DFT results

Cu(111) (clean surface), reaction [C4H11O3Si]H* + Hf(NMe2)4 → [C4H11O3Si]Hf(NMe2)3* + HNMe2 (Hf(NMe2)4 = tetrakis(dimethylamido)hafnium) at a full inhibitor layer of butyltrihydroxysilane (bound by Si(nBu)(OH)3 → SiC4H11O3* + ½ H2; 5.4 per nm²), 1.48 nm² cell
functional: r²SCAN+rVV10
remark: not checked against measurements; from a constrained structure, not a true saddle; the reference layer relaxed to a lower form
transition-state energy relative to the separated reactants: 4.10 eV
surface reaction barrier starting from the adsorbed state: 4.65 eV

OH-terminated amorphous HfO2 (6.7 OH nm⁻²), reaction [C3H7O]* + HfCl4 → Cl* + [C3H7O]HfCl3 at a full inhibitor layer of isopropanol (bound by iPrOH + OH* → C3H7O* + H2O; 5.0 per nm²), 1.19 nm² cell
functional: r²SCAN+rVV10
remark: not checked against measurements; one patch of a glass that a learned potential made; other bonds change too; the top may be a constrained point on the way into the layer
transition-state energy relative to the separated reactants: 0.40 eV

Co(0001) (clean surface), reaction CoCp(CO)2 → Co(C5H5)(CO)* + CO* (CoCp(CO)2 = dicarbonyl(cyclopentadienyl)cobalt) at a full inhibitor layer of (dimethylamino)trimethylsilane (bound by SiMe3(NMe2) → SiC5H14N* + ½ H2; 2.0 per nm²), less one molecule per cell,, 1.47 nm² cell, gas at 10 Pa
functional: transition-state theory on rev-vdW-DF2//r²SCAN+rVV10
remark: not checked against measurements; with estimated vibrations
Arrhenius activation energy E_a with the adsorbed state as initial state, T = 250 °C: 0.23 eV
base-10 logarithm of the unimolecular rate constant from the adsorbed state in s⁻¹ at 250 °C: 10.9
log10 of the back-reaction rate constant in s⁻¹ at 250 °C: 8.6
log10(r_fwd / s⁻¹) per site at 250 °C, reverse reaction neglected: 4.2

Ru(0001) (clean surface), reaction RuO4 → RuO3* + O* at a full inhibitor layer of butanoic acid (bound by nPrCOOH → C4H7O2* + ½ H2; 6.3 per nm²), less one molecule per cell,, 1.57 nm² cell
functional: r²SCAN+rVV10
remark: not checked against measurements; the inhibitors move aside, over an unknown barrier; the top may be a constrained point on the way into the layer
transition-state energy relative to the separated reactants: -0.47 eV
ΔE‡ shift of the TS level by the inhibitor (inhibited − uninhibited, best site on each): 4.79 eV